Calculated properties

DFT-r2SCAN run on monoclinic La2N3O3WY [P21] finished: E_form = -2.43 eV per atom